Calculated properties

r²SCAN+rVV10 predicts that a sheet of WS2 (two layers, turned 180°, S over S) has a length of lattice vector a of 3.172 angstrom, an average nearest-neighbor distance ⟨dNN⟩ of 2.408 angstrom, a thickness between the outermost atoms of 9.951 angstrom and a center-to-center interlayer distance of 6.824 angstrom.

PBE+D3(BJ) gives a 2D sheet of Bi2Se2Te (two layers, parallel, Se over Se) a length of lattice vector a of 4.197 angstrom, an average nearest-neighbor distance ⟨dNN⟩ of 2.941 angstrom, a thickness between the outermost atoms of 18.13 angstrom and a center-to-center interlayer distance of 10.81 angstrom.

LDA predicts that Zn2GeS4 (space group I-42m) has a length of lattice vector a of 5.292 angstrom, a cell parameter along the c axis of 9.891 angstrom, a crystal density of 3.976 g/cm³, an average nearest-neighbor distance ⟨dNN⟩ of 2.240 angstrom and a mean S–neighbor distance (3 nearest neighbors) of 2.269 angstrom.

rev-vdW-DF2 gives a 2D sheet of SnBiSbTe4 a length of lattice vector a of 4.374 angstrom, an average nearest-neighbor distance ⟨dNN⟩ of 3.090 angstrom and a thickness between the outermost atoms of 11.24 angstrom.

PBE predicts that WVN2 (space group Pmma) has a length of lattice vector a of 5.574 angstrom, a unit-cell edge length b of 2.815 angstrom, a cell parameter along the c axis of 4.855 angstrom, a crystal density of 11.46 g/cm³, an average nearest-neighbor distance ⟨dNN⟩ of 2.126 angstrom and a mean V–neighbor distance (6 nearest neighbors) of 2.123 angstrom.

rev-vdW-DF2 predicts that a 2D sheet of B2CTe (two layers, parallel, B over Te) has a length of lattice vector a of 3.074 angstrom, an average nearest-neighbor distance ⟨dNN⟩ of 1.794 angstrom, a thickness between the outermost atoms of 9.145 angstrom and a center-to-center interlayer distance of 6.073 angstrom.

rVV10 gives ordered W0.5Mo0.5Se2 (space group P-6m2) a length of lattice vector a of 3.354 angstrom, a cell parameter along the c axis of 13.15 angstrom, a crystal density of 7.719 g/cm³, an average nearest-neighbor distance ⟨dNN⟩ of 2.571 angstrom and a mean Se–neighbor distance (3 nearest neighbors) of 2.571 angstrom.

r²SCAN+D3(BJ) predicts that NbMoS4 (space group Cm) has a length of lattice vector a of 12.16 angstrom, a unit-cell edge length b of 3.260 angstrom, a cell parameter along the c axis of 5.660 angstrom, a crystal density of 4.751 g/cm³, an average nearest-neighbor distance ⟨dNN⟩ of 2.419 angstrom and a β (conventional cell) of 99.05 deg.

PBE predicts that VTaC2 (space group R-3m) has a length of lattice vector a of 3.076 angstrom, a cell parameter along the c axis of 14.88 angstrom, a crystal density of 10.46 g/cm³, an average nearest-neighbor distance ⟨dNN⟩ of 2.149 angstrom and a mean Ta–neighbor distance (6 nearest neighbors) of 2.201 angstrom.

PBE predicts that InGaPAs (space group Pm) has a length of lattice vector a of 7.170 angstrom, a unit-cell edge length b of 4.138 angstrom, a cell parameter along the c axis of 7.183 angstrom, a crystal density of 4.797 g/cm³, an average nearest-neighbor distance ⟨dNN⟩ of 2.473 angstrom and a β (conventional cell) of 109.3 deg.

rev-vdW-DF2 gives a 2D sheet of PtTe (two layers, turned 180°, Te over Te) a length of lattice vector a of 4.011 angstrom, an average nearest-neighbor distance ⟨dNN⟩ of 2.635 angstrom, a thickness between the outermost atoms of 11.20 angstrom and a center-to-center interlayer distance of 7.229 angstrom.

PBE+D3(BJ) predicts that a 2D sheet of ordered GaSe0.5S0.5 (two layers, turned 180°, S over Se) has a length of lattice vector a of 3.676 angstrom, an average nearest-neighbor distance ⟨dNN⟩ of 2.409 angstrom, a thickness between the outermost atoms of 13.17 angstrom and a center-to-center interlayer distance of 8.443 angstrom.

PBE+D3(BJ) gives a 2D sheet of InS (two layers, parallel, S over S) a length of lattice vector a of 3.872 angstrom, an average nearest-neighbor distance ⟨dNN⟩ of 2.537 angstrom, a thickness between the outermost atoms of 14.01 angstrom and a center-to-center interlayer distance of 8.811 angstrom.

rev-vdW-DF2 gives a 2D sheet of CoI2 (two layers, turned 180°, I over a deeper I) a length of lattice vector a of 3.834 angstrom, an average nearest-neighbor distance ⟨dNN⟩ of 2.648 angstrom, a thickness between the outermost atoms of 9.205 angstrom and a center-to-center interlayer distance of 6.294 angstrom.

PBEsol predicts that Pb2MnSe2Te (space group P3m1) has a length of lattice vector a of 4.190 angstrom, a cell parameter along the c axis of 10.48 angstrom, a crystal density of 7.866 g/cm³, an average nearest-neighbor distance ⟨dNN⟩ of 2.900 angstrom and a mean Mn–neighbor distance (6 nearest neighbors) of 2.813 angstrom.

PBE predicts that Sc2InN3 (space group Immm) has a length of lattice vector a of 3.253 angstrom, a unit-cell edge length b of 4.589 angstrom, a cell parameter along the c axis of 9.687 angstrom, a crystal density of 5.667 g/cm³, an average nearest-neighbor distance ⟨dNN⟩ of 2.248 angstrom and a mean In–neighbor distance (6 nearest neighbors) of 2.336 angstrom.